Relaxed structures from a DFT study of a free-standing (010) film of 6 cation layers cut from polar orthorhombic (Pca21) ZrO2; polar axis c, 2×1 cell, bare, doped with 1 La for Zr and 1 interstitial H per 54 Å² cell

They can include metastable forms, forms that only their symmetry keeps from distorting, and reference structures, such as a clean host or a free molecule. Many lattices were held, and may come from another functional. Learned potentials proposed many of the starting structures, and made any amorphous part.

A film (1 H, 1 La, 48 O and 23 Zr atoms), relaxed in r2SCAN+rVV10:
73
Lattice="10.1693 0 0 0 5.2732 0 0 0 30.2" pbc="T T F"
O 7.239 4.436 7.016
O 10.105 4.386 7.047
O 4.994 1.408 7.213
O 2.169 1.476 7.357
Zr 8.59 3.473 8.017
Zr 1.171 0.039 8.251
Zr 6.24 0.316 8.271
Zr 3.704 2.24 8.427
O 7.418 1.949 8.884
O 2.479 3.903 9.146
O 5.075 3.895 9.166
O 10.121 1.147 9.509
O 10.066 3.761 9.514
O 7.65 4.559 9.583
O 2.52 1.158 9.849
O 5.038 1.28 9.859
Zr 1.187 2.619 10.605
Zr 6.415 2.864 10.595
Zr 3.764 4.961 10.665
Zr 9.207 5.153 10.889
O 3.067 3.196 11.615
O 8.208 3.243 11.657
O 5.559 4.463 11.673
O 0.668 4.301 11.815
O 0.351 1.581 12.178
O 8.045 0.652 12.336
O 3.144 0.579 12.444
O 5.691 1.911 12.386
Zr 6.299 0.1 13.344
Zr 3.854 2.396 13.32
Zr 8.843 2.386 13.373
Zr 1.328 0.066 13.455
O 7.619 3.981 14.331
O 0.004 3.745 14.356
O 5.076 3.786 14.394
O 2.559 3.947 14.398
O 0.001 1.143 14.709
O 7.623 1.311 14.744
O 5.083 1.144 14.756
O 2.548 1.355 14.761
Zr 6.356 2.709 15.703
Zr 8.908 5.014 15.723
Zr 1.256 2.722 15.769
Zr 3.802 5.04 15.752
O 8.244 3.211 16.642
O 0.608 4.536 16.69
O 3.026 3.315 16.838
O 5.582 4.441 16.795
O 8.151 0.568 17.447
O 3.137 0.657 17.446
O 0.533 1.828 17.45
O 5.684 1.864 17.416
Zr 1.365 0.092 18.444
Zr 8.841 2.314 18.369
Zr 6.298 0.046 18.454
Zr 3.889 2.493 18.483
O 7.621 3.821 19.237
O 10.098 3.826 19.231
O 5.077 3.854 19.621
O 5.103 1.17 19.686
O 2.563 1.493 19.72
O 2.457 4.062 19.735
O 0.014 1.139 19.88
O 7.655 1.283 19.959
Zr 1.139 2.765 20.645
Zr 8.837 4.844 20.654
Zr 6.319 2.7 20.811
La 3.845 0.299 21.364
O 0.076 3.995 21.807
O 7.294 4.183 21.758
O 5.066 2.035 22.14
O 1.996 1.739 22.282
H 1.704 1.89 23.184

A film (1 H, 1 La, 48 O and 23 Zr atoms), relaxed in r2SCAN+rVV10:
73
Lattice="10.1693 0 0 0 5.2732 0 0 0 30.2" pbc="T T F"
O 7.196 4.425 6.988
O 10.062 4.374 7.019
O 4.95 1.394 7.189
O 2.126 1.464 7.334
Zr 8.548 3.46 7.988
Zr 1.129 0.023 8.225
Zr 6.197 0.303 8.245
Zr 3.662 2.227 8.404
O 7.377 1.935 8.858
O 2.438 3.889 9.121
O 5.034 3.882 9.143
O 10.08 1.131 9.482
O 10.022 3.744 9.485
O 7.608 4.545 9.556
O 2.479 1.143 9.825
O 4.998 1.267 9.836
Zr 1.146 2.604 10.577
Zr 6.373 2.852 10.57
Zr 3.725 4.948 10.643
Zr 9.165 5.138 10.86
O 3.032 3.179 11.588
O 8.167 3.229 11.63
O 5.521 4.45 11.653
O 0.636 4.294 11.778
O 0.312 1.571 12.151
O 8.008 0.634 12.315
O 3.11 0.565 12.422
O 5.653 1.898 12.364
Zr 6.261 0.09 13.324
Zr 3.816 2.384 13.295
Zr 8.8 2.375 13.347
Zr 1.285 0.051 13.426
O 10.129 3.736 14.314
O 7.576 3.972 14.318
O 5.042 3.77 14.376
O 2.519 3.925 14.362
O 5.048 1.138 14.745
O 10.127 1.133 14.674
O 2.508 1.336 14.734
O 7.582 1.306 14.721
Zr 1.206 2.709 15.726
Zr 6.324 2.706 15.693
Zr 3.766 5.025 15.716
Zr 8.867 5.011 15.708
O 8.214 3.198 16.619
O 0.573 4.518 16.642
O 2.975 3.293 16.805
O 5.557 4.433 16.782
O 3.135 0.615 17.415
O 8.096 0.559 17.422
O 0.484 1.79 17.4
O 5.641 1.859 17.432
Zr 8.845 2.309 18.339
Zr 1.322 0.067 18.42
Zr 3.833 2.492 18.443
Zr 6.225 0.076 18.453
O 7.574 3.813 19.208
O 10.065 3.837 19.188
O 2.458 1.505 19.566
O 5.041 3.865 19.577
O 5.026 1.215 19.778
O 2.422 4.083 19.758
O 10.142 1.147 19.899
O 7.608 1.28 19.884
Zr 8.851 4.845 20.615
Zr 6.359 2.745 20.665
Zr 1.162 2.725 20.755
La 3.578 0.328 21.342
O 7.301 4.118 21.734
O 0.063 4.069 21.781
O 2.252 1.907 22.147
O 5.337 1.925 22.305
H 5.499 2.196 23.212

A film (1 H, 1 La, 48 O and 23 Zr atoms), relaxed in r2SCAN+rVV10:
73
Lattice="10.1693 0 0 0 5.2732 0 0 0 29.7" pbc="T T F"
O 7.237 4.444 6.977
O 10.102 4.39 7.009
O 4.995 1.418 7.175
O 2.168 1.48 7.315
Zr 8.587 3.479 7.979
Zr 1.168 0.045 8.211
Zr 6.238 0.324 8.232
Zr 3.702 2.246 8.387
O 7.416 1.956 8.849
O 2.476 3.908 9.105
O 5.073 3.903 9.127
O 10.118 1.153 9.47
O 10.062 3.767 9.477
O 7.648 4.566 9.545
O 2.517 1.162 9.807
O 5.035 1.287 9.821
Zr 1.185 2.624 10.565
Zr 6.41 2.872 10.559
Zr 3.763 4.966 10.626
Zr 9.205 5.16 10.852
O 3.071 3.197 11.569
O 8.199 3.253 11.626
O 5.558 4.472 11.637
O 0.662 4.3 11.779
O 0.347 1.583 12.137
O 8.046 0.658 12.304
O 3.134 0.583 12.404
O 5.689 1.914 12.352
Zr 6.307 0.102 13.31
Zr 3.844 2.389 13.278
Zr 8.844 2.395 13.339
Zr 1.315 0.068 13.422
O 5.074 3.786 14.35
O 10.161 3.755 14.325
O 2.551 3.931 14.332
O 7.62 3.991 14.324
O 5.083 1.14 14.722
O 10.163 1.152 14.664
O 2.541 1.339 14.734
O 7.632 1.322 14.719
Zr 6.368 2.719 15.65
Zr 1.228 2.731 15.738
Zr 3.789 5.022 15.685
Zr 8.93 5.035 15.739
O 8.215 3.233 16.652
O 0.627 4.547 16.655
O 3.003 3.288 16.759
O 5.55 4.379 16.781
O 3.17 0.587 17.422
O 0.473 1.82 17.395
O 5.72 1.787 17.36
O 8.152 0.559 17.459
Zr 3.957 2.45 18.316
Zr 6.257 0.024 18.442
Zr 8.845 2.347 18.363
Zr 1.384 0.17 18.475
O 10.089 3.904 19.159
O 7.581 3.845 19.311
O 2.481 1.765 19.512
O 5.006 3.809 19.506
O 5.044 1.148 19.697
O 10.162 1.209 19.905
O 7.605 1.304 19.892
O 2.288 4.412 20.056
Zr 8.896 4.93 20.53
Zr 6.22 2.647 20.692
Zr 1.169 2.844 20.794
La 3.649 0.515 21.52
O 9.974 3.975 21.821
O 7.139 4.332 21.764
O 2.138 1.966 22.208
O 5.258 2.06 22.214
H 7.202 4.294 22.723

A film (1 H, 1 La, 48 O and 23 Zr atoms), relaxed in r2SCAN+rVV10:
73
Lattice="10.1693 0 0 0 5.2732 0 0 0 29.4" pbc="T T F"
O 7.248 4.392 7.025
O 10.118 4.353 7.055
O 5.01 1.364 7.234
O 2.188 1.439 7.379
Zr 8.606 3.43 8.02
Zr 6.256 0.268 8.288
Zr 1.19 5.267 8.261
Zr 3.726 2.199 8.45
O 7.434 1.906 8.896
O 2.499 3.861 9.166
O 5.094 3.851 9.188
O 10.14 1.103 9.513
O 10.081 3.713 9.517
O 7.67 4.515 9.589
O 2.541 1.115 9.871
O 5.06 1.235 9.884
Zr 1.206 2.577 10.613
Zr 6.437 2.82 10.609
Zr 3.779 4.918 10.693
Zr 9.231 5.109 10.893
O 3.095 3.145 11.638
O 8.232 3.202 11.657
O 5.581 4.421 11.692
O 0.718 4.278 11.796
O 0.368 1.535 12.18
O 8.054 0.604 12.333
O 5.71 1.88 12.422
O 3.176 0.53 12.479
Zr 3.86 2.348 13.348
Zr 6.317 0.067 13.352
Zr 8.866 2.339 13.371
Zr 1.327 0.021 13.48
O 0 3.709 14.295
O 5.092 3.762 14.441
O 2.566 3.888 14.423
O 7.622 3.937 14.359
O 0 1.119 14.701
O 7.646 1.267 14.75
O 5.113 1.104 14.801
O 2.551 1.312 14.786
Zr 6.437 2.676 15.684
Zr 3.816 4.983 15.745
Zr 1.206 2.703 15.779
Zr 8.912 4.989 15.788
O 0.534 4.502 16.581
O 8.216 3.187 16.706
O 2.869 3.452 16.991
O 5.432 4.168 16.996
O 3.37 0.803 17.369
O 5.906 1.682 17.408
O 0.451 1.873 17.454
O 8.217 0.49 17.555
Zr 4.191 2.487 18.23
La 1.484 0.035 18.535
Zr 8.861 2.287 18.473
Zr 6.304 5.253 18.582
O 7.604 3.775 19.318
O 10.115 3.728 19.491
O 5.016 1.112 19.714
O 5.016 3.783 19.68
O 2.666 2.023 19.781
O 7.581 1.233 20
O 10.13 1.183 20.212
H 3.394 3.92 20.473
Zr 8.837 4.835 20.78
Zr 6.328 2.694 20.882
O 2.632 4.408 20.859
Zr 1.044 2.739 21.118
Zr 3.613 0.987 21.364
O 7.253 4.131 21.824
O 10.064 3.99 22.078
O 5.089 1.935 22.22
O 2.121 1.674 22.375

A film (1 H, 1 La, 48 O and 23 Zr atoms), relaxed in r2SCAN+rVV10:
73
Lattice="10.1693 0 0 0 5.2732 0 0 0 29.4" pbc="T T F"
O 7.212 4.411 7.004
O 10.082 4.37 7.038
O 4.968 1.38 7.21
O 2.145 1.458 7.36
Zr 8.568 3.449 8.002
Zr 1.151 0.012 8.246
Zr 6.217 0.288 8.264
Zr 3.686 2.218 8.428
O 7.395 1.924 8.873
O 2.46 3.881 9.15
O 5.054 3.869 9.163
O 10.103 1.12 9.501
O 10.045 3.731 9.501
O 7.632 4.533 9.568
O 2.503 1.137 9.853
O 5.02 1.255 9.858
Zr 1.167 2.596 10.6
Zr 6.397 2.838 10.589
Zr 3.743 4.94 10.671
Zr 9.19 5.126 10.876
O 3.048 3.171 11.624
O 8.191 3.224 11.643
O 5.545 4.443 11.663
O 0.663 4.288 11.796
O 0.336 1.555 12.173
O 8.018 0.634 12.309
O 5.663 1.899 12.389
O 3.134 0.546 12.458
Zr 6.282 0.091 13.322
Zr 3.816 2.373 13.328
Zr 8.84 2.371 13.354
Zr 1.3 0.039 13.468
O 10.146 3.723 14.31
O 7.588 3.965 14.33
O 5.049 3.787 14.397
O 2.525 3.916 14.436
O 10.15 1.132 14.71
O 7.614 1.303 14.716
O 5.078 1.131 14.767
O 2.521 1.343 14.763
Zr 6.368 2.695 15.649
Zr 3.789 5.022 15.738
Zr 8.883 5.015 15.743
Zr 1.19 2.719 15.811
O 0.448 4.464 16.643
O 8.156 3.217 16.666
O 5.431 4.239 16.927
O 2.844 3.493 17.004
O 3.321 0.839 17.34
O 5.869 1.736 17.383
O 8.189 0.532 17.492
O 0.443 1.859 17.501
Zr 4.15 2.518 18.286
Zr 8.819 2.368 18.363
Zr 6.321 5.252 18.518
La 1.522 5.262 18.567
O 7.624 3.813 19.299
O 10.104 3.608 19.606
O 5.097 3.782 19.627
O 5.07 1.113 19.664
O 2.68 1.985 19.753
O 7.734 1.238 19.974
O 0.165 1.067 20.719
Zr 6.331 2.618 20.845
O 2.483 4.549 20.784
Zr 8.776 4.758 20.869
Zr 1.256 2.986 21.249
H 0.747 0.558 21.323
Zr 3.635 0.886 21.286
O 7.252 4.029 21.865
O 5.223 1.725 22.168
O 10.084 4.058 22.189
O 2.306 1.778 22.396

A film (1 H, 1 La, 48 O and 23 Zr atoms), relaxed in r2SCAN+rVV10:
73
Lattice="10.1693 0 0 0 5.2732 0 0 0 29.2" pbc="T T F"
O 7.286 4.564 7.019
O 10.165 4.464 7.072
O 4.983 1.49 7.242
O 2.167 1.556 7.416
Zr 8.638 3.579 8.003
Zr 1.207 0.1 8.323
Zr 6.248 0.411 8.27
Zr 3.703 2.32 8.481
O 7.455 2.045 8.839
O 2.492 3.961 9.214
O 5.099 4.003 9.157
O 10.139 1.163 9.588
O 10.065 3.786 9.554
O 7.667 4.637 9.601
O 2.553 1.217 9.889
O 5.088 1.392 9.901
Zr 6.469 2.993 10.496
Zr 1.182 2.64 10.667
Zr 3.784 5.03 10.759
Zr 9.208 5.176 10.971
O 3.079 3.251 11.659
O 8.176 3.266 11.732
O 5.605 4.553 11.717
O 0.642 4.29 11.868
O 0.322 1.581 12.233
O 8.049 0.646 12.439
O 5.748 2.032 12.363
O 3.147 0.627 12.472
H 6.099 2.688 12.983
Zr 1.278 0.017 13.543
Zr 6.327 0.062 13.478
Zr 8.856 2.372 13.473
Zr 3.69 2.474 13.458
O 2.485 3.913 14.438
O 10.122 3.724 14.461
O 5.128 3.796 14.475
O 7.608 3.959 14.477
O 5.092 1.271 14.627
O 2.357 1.413 14.642
O 10.099 1.088 14.809
O 7.604 1.285 14.857
Zr 1.15 2.638 15.912
Zr 6.347 2.656 15.855
Zr 8.916 4.985 15.95
La 3.751 5.243 16.051
O 3.01 2.515 16.787
O 8.242 3.173 16.822
O 0.67 4.47 16.834
O 5.477 1.45 17.282
O 5.547 4.015 17.292
O 8.064 0.555 17.629
O 0.421 1.68 17.583
O 3.101 4.777 18.227
Zr 4.021 2.861 18.47
Zr 8.842 2.283 18.645
Zr 6.256 0.089 18.737
Zr 1.252 0.082 18.785
O 10.114 3.83 19.431
O 7.571 3.766 19.469
O 2.508 1.818 19.555
O 5.02 1.502 19.672
O 7.529 1.237 20.131
O 5.008 4.139 20.077
O 10.101 1.176 20.177
O 2.209 4.506 20.653
Zr 8.776 4.796 20.925
Zr 3.644 0.693 21.079
Zr 6.242 2.721 21.096
Zr 1.181 2.8 21.093
O 7.258 4.122 22.019
O 9.973 3.79 22.091
O 5.133 1.538 22.18
O 2.345 1.68 22.181

A film (1 H, 1 La, 48 O and 23 Zr atoms), relaxed in r2SCAN+rVV10:
73
Lattice="10.1693 0 0 0 5.2732 0 0 0 29.1" pbc="T T F"
O 0.038 4.213 7.016
O 7.42 4.335 7.022
O 4.893 1.189 7.132
O 2.184 1.52 7.174
Zr 1.15 0.133 8.095
Zr 6.266 0.181 8.117
Zr 8.74 3.363 8.118
Zr 3.682 2.193 8.291
O 7.299 1.894 8.561
O 5.025 3.841 9.047
O 2.434 3.912 9.019
O 10.093 1.539 9.115
O 10.094 4.178 9.529
O 2.474 1.152 9.733
O 7.591 4.472 9.656
O 5.041 1.209 9.792
Zr 6.41 2.719 10.388
Zr 1.141 2.779 10.479
Zr 3.746 4.938 10.513
Zr 9.153 0.239 10.792
O 8.25 2.164 10.991
O 2.973 3.202 11.449
O 5.408 4.167 11.738
O 0.439 1.452 11.929
O 0.482 4.216 11.93
O 5.901 1.761 12.299
O 3.259 0.491 12.402
O 8.048 5.066 12.398
Zr 4.035 2.485 13.021
La 8.862 2.672 13.189
Zr 6.211 5.262 13.317
Zr 1.377 0.207 13.412
O 2.278 2.158 14.046
O 4.903 3.848 14.497
O 4.972 1.241 14.625
O 0.003 3.998 14.551
O 7.399 4.052 14.61
O 0.057 1.236 14.832
O 7.541 1.276 14.794
O 2.386 4.725 15.119
Zr 1.246 2.718 15.742
Zr 6.318 2.66 15.69
Zr 8.79 5.116 15.776
Zr 4.041 0.08 16.054
H 1.152 5.033 16.271
O 3.043 2.002 16.643
O 8.197 3.251 16.786
O 0.551 4.573 16.907
O 5.453 4.085 17.128
O 5.458 1.437 17.199
O 0.487 1.823 17.532
O 8.08 0.635 17.573
O 3.041 4.656 17.835
Zr 4.012 2.817 18.252
Zr 8.884 2.382 18.488
Zr 6.317 0.14 18.685
Zr 1.308 0.197 18.751
O 7.606 3.845 19.404
O 10.15 3.935 19.381
O 2.572 1.835 19.452
O 5.06 1.59 19.566
O 5.042 4.22 19.954
O 7.563 1.298 20.057
O 10.168 1.262 20.137
O 2.313 4.567 20.464
Zr 8.835 4.884 20.849
Zr 3.727 0.771 21.007
Zr 6.294 2.811 20.984
Zr 1.224 2.888 20.995
O 7.334 4.162 21.949
O 10.091 3.927 22.021
O 5.214 1.596 22.084
O 2.408 1.763 22.073
